Simulation summary

Zr4InC2As (space group P-6m2) by r2SCAN → plasma frequency 3.97 eV, rms Fermi velocity 5.12 ×10⁵ m/s, resistivity times mean free path 16.6 ×10⁻¹⁶ Ω m², lowest plasma frequency 1.87 eV, highest plasma frequency 4.68 eV, resistivity times mean free path along best axis 12.0 ×10⁻¹⁶ Ω m²
strontium copper oxide (Sr$_{3}$Cu$_{2}$O$_{6}$) (space group I4/mmm) by r2SCAN → elastic constant (C11) 199 GPa, elastic constant (C12) 104 GPa, elastic constant (C13) 63.3 GPa, elastic constant (C33) 201 GPa, elastic constant (C44) 53.3 GPa, elastic constant (C66) 83.4 GPa
Zr4CuN2 (space group Cmcm) by r2SCAN → elastic constant (C11) 325 GPa, elastic constant (C12) 126 GPa, elastic constant (C13) 98.6 GPa, elastic constant (C22) 301 GPa, elastic constant (C23) 116 GPa, elastic constant (C33) 313 GPa
barium zinc hafnium selenide (Ba$_{2}$ZnHfSe$_{5}$) (space group Cmc2$_{1}$) by r²SCAN+rVV10 → electrons per atom (filled shells, Ba 5p) 6.0, band centre from the valence band top (filled shells, Ba 5p) -12.36 eV, electrons per atom (filled shells, Zn 3d) 10, band centre from the valence band top (filled shells, Zn 3d) -6.32 eV, electrons per atom (filled shells, Hf 5d) 2.6, electrons per atom (filled shells, Se 4p) 5.1
CaMnAs2O7 (space group P21/c) by r²SCAN+U → bulk over shear modulus 2.25, longitudinal sound speed 5.36 km/s, transverse sound speed 2.83 km/s, mean sound speed 3.16 km/s, Debye temperature 392 K, minimum lattice thermal conductivity 1.1 W/(m K)
SrPdGa4 (space group Pmma) by r2SCAN → absorption of a small sphere in water (400 to 700 nm) 12 μm²/μm³, absorption of a small sphere in water (700 to 1350 nm) 3.9 μm²/μm³
Ag-Ga-Al compound AgGa$_{2}$Al$_{5}$ (space group I4/mmm) by r2SCAN → permittivity at 633 nm (ε1) -48, permittivity at 633 nm (ε2) 28
C10H12N2O5 (space group P21) by r²SCAN+rVV10 → nearest neighbours (H–O) 0.98 Å, nearest neighbours (H–N) 1.03 Å, nearest neighbours (C–H) 1.08 Å, nearest neighbours (C–O) 1.22 Å, nearest neighbours (C–C) 1.36 Å, nearest neighbours (C–N) 1.37 Å
NdRhSi2 (space group Cmcm) by r2SCAN → states at the Fermi level 0.44 per eV per atom
cesium sodium neptunium chloride (Cs$_{3}$Na$_{2}$NpCl$_{9}$) (space group P$\bar{3}$m1) by r²SCAN+rVV10 → electron density of states mass 7.8 m_e, effective density of conduction states at 300 K 5.5e+20 per cm³, distance to the next conduction band of its spin 0.00 eV, distance to the conduction bottom of the other spin 0.50 eV, hole mass 3.8 m_e, hole density of states mass 8.9 m_e
Ba2DyTaO6 (space group Fm-3m) by r²SCAN shifted to the HSE06 gap → onset of direct absorption at 10 per μm 5.47 eV, direct absorption at 589 nm 0.00 per μm, efficiency of an ideal solar cell 0.5 μm thick by direct absorption 0.0 %
Sc-Hf-Ru-Zn compound ScHfRuZn (space group P4mm) by r2SCAN → states at Fermi level with spin-orbit coupling 0.44 per eV per atom, cohesive energy with spin-orbit coupling 4.97 eV/atom
Cs₄RbK₃Cl₈ (space group R3̄m, no. 166) by r²SCAN+rVV10 → mean Bader charge (Cs) 0.85 e, mean Bader charge (Rb) 0.85 e, mean Bader charge (K) 0.86 e, mean Bader charge (Cl) -0.85 e
calcium palladium germanide (Ca$_{6}$PdGe$_{2}$) (space group P$\bar{6}$2m) by r2SCAN → net magnetic moment 0.0 μB per atom
Cu3Mo2O9 (space group Pnma) by r2SCAN → log moment slope with log volume 0.15, hydrostatic bulk modulus 46.7 GPa
LuOF (space group P21/c) by r2SCAN → nearest neighbours (Lu–O) 2.18 Å, nearest neighbours (Lu–F) 2.24 Å